{"formula": "p(2×2) buckled-dimer reconstruction of clean Si(100)", "case": "band of the skeletal bend at CH2 bonded to C and N (one mode per cell) at the reacting site after the step Hf(NEtMe)4 → Hf(NEtMe)3* + NEtMe*, 1.2 nm² cell", "xc": "PBEsol", "remark": "not checked against measurements; the product may have lower forms", "infrared intensity per cell for polarization perpendicular to the surface [km/mol]": 0.2}
{"formula": "(101) surface of α-cristobalite SiO2 with 4.9 Q³ silanols/nm²", "case": "band of the rock of CH2 bonded to C and Si (mixed with the antisymmetric Si-O stretch of O bonded to C and Si; the higher in wavenumber of 2 such; one mode per cell) at the reacting site after the step O-H* + Si(nPr)(OMe)3 → O-Si(nPr)(OMe)2* + MeOH, 1.6 nm² cell", "xc": "PBEsol", "remark": "not checked against measurements; the product may have lower forms; rough, from few k-points", "sum of the two in-plane components of the infrared intensity per cell [km/mol]": 170}